AuBaGa2Mg(100) surface (Imm2), 8.9 Å thick film
functional: DFT-LDA
density of states within about 0.2 eV of the Fermi energy: 0.723 states/eV per atom

Rh3Ti2, (001) thin film, approximately 8 Å thick, with Ir on the outermost Rh sites
functional: HISS
density of states within about 0.2 eV of the Fermi energy: 0.802 states/eV per atom

FeIr2Ni8(100) surface (C2/m), 12.3 Å thick film
functional: HSE06 hybrid DFT
remark: doubtful: the run may have ended in a false, metastable or unconverged electronic or spin state
density of states within about 0.2 eV of the Fermi energy: 0.249 states/eV per atom
spin polarisation of the electronic states near the Fermi level: -6.98 %

HfZn3Zr2(110) surface (P4/mmm), 7.0 Å thick film
functional: DFT (PBEsol)
density of states within about 0.2 eV of the Fermi energy: 1.134 states/eV per atom

Ge2LaNiZn(100) surface (I-4m2), 8.3 Å thick film
functional: DFT-LDA
density of states within about 0.2 eV of the Fermi energy: 0.587 states/eV per atom

Sc3Ir2Sn (P4/mmm), (101) surface, 9.0 Å film
functional: r2SCAN+D3(BJ)-ATM
density of states within about 0.2 eV of the Fermi energy: 0.518 states/eV per atom

Ca2O3Sc(001) surface (Immm), 4.9 Å thick film
functional: r2SCAN meta-GGA
density of states within about 0.2 eV of the Fermi energy: 0.387 states/eV per atom

GaRuV(100) surface (I4mm), 10.5 Å thick film
functional: r2SCAN+SOC
density of states within about 0.2 eV of the Fermi energy: 0.638 states/eV per atom

Al3Co2Cu(101) surface (P4/mmm), 8.1 Å thick film
functional: DFT (PBEsol)
density of states within about 0.2 eV of the Fermi energy: 0.667 states/eV per atom
spin polarisation of the electronic states near the Fermi level: -13.64 %
largest single-site spin moment (m_max): 0.867 Bohr magnetons

AlV3 (P4/mmm)
functional: DFT-LDA
density of states within about 0.2 eV of the Fermi energy: 0.775 states/eV per atom
avg. Fermi velocity v_F: 2.736 10⁵ m/s

GeLaNPd(100) surface (P4/nmm), 7.9 Å thick film
functional: HISS
density of states within about 0.2 eV of the Fermi energy: 0.345 states/eV per atom

AgIrLa2(11-20) surface (R-3m), 6.3 Å thick film
functional: SG4
density of states within about 0.2 eV of the Fermi energy: 0.706 states/eV per atom

RhW(101) surface (P4/mmm), 11.2 Å thick film
functional: DFT (PBEsol)
density of states within about 0.2 eV of the Fermi energy: 0.756 states/eV per atom

SrNi2Si2N (I4/mmm), (100) surface, 7.6 Å film
functional: HSE06 hybrid DFT
density of states within about 0.2 eV of the Fermi energy: 0.270 states/eV per atom

YRh2Ga2 (P4/nmm), (100) surface, 4.2 Å film
functional: BEEF-vdW
remark: doubtful
density of states within about 0.2 eV of the Fermi energy: 0.602 states/eV per atom

NiTi martensite(001) surface, 4.6 Å thick film
functional: WC
density of states within about 0.2 eV of the Fermi energy: 1.008 states/eV per atom

Ag6Pt7(10-11) surface (R-3m), 9.0 Å thick film
functional: r2SCAN meta-GGA
density of states within about 0.2 eV of the Fermi energy: 0.531 states/eV per atom

BiGa3(0001) surface (P6_3/mmc), 6.9 Å thick film
functional: r2SCAN-L
remark: doubtful
density of states within about 0.2 eV of the Fermi energy: 0.496 states/eV per atom

Pt3Yb (Pm-3m)
functional: r2SCAN meta-GGA
remark: doubtful
density of states within about 0.2 eV of the Fermi energy: 4.264 states/eV per atom
avg. Fermi velocity v_F: 0.887 10⁵ m/s

Mo5TiV6(010) surface (Cmmm), 12.9 Å thick film
functional: vdW-DF3-opt2
density of states within about 0.2 eV of the Fermi energy: 1.153 states/eV per atom

B2Fe2Gd(100) surface (I4/mmm), 5.4 Å thick film
functional: HISS
density of states within about 0.2 eV of the Fermi energy: 0.244 states/eV per atom
spin polarisation of the electronic states near the Fermi level: 38.43 %
largest single-site spin moment (m_max): 6.969 Bohr magnetons

Hf2CSe (R3m), (11-20) surface, 6.8 Å film
functional: HSE03
density of states within about 0.2 eV of the Fermi energy: 0.353 states/eV per atom

AuGa2InLa, (100) thin film, ~9 Å thick ({100} of the parent tetragonal lattice), outermost Ga replaced by Tl
functional: MS-B86bl
density of states within about 0.2 eV of the Fermi energy: 0.686 states/eV per atom

IrCo, (010) film, about 8 Å thick ({0001} on the underlying hexagonal axes), with Ru for the outermost Co
functional: HSE06 hybrid DFT
remark: doubtful
density of states within about 0.2 eV of the Fermi energy: 0.616 states/eV per atom
largest single-site spin moment (m_max): 2.282 Bohr magnetons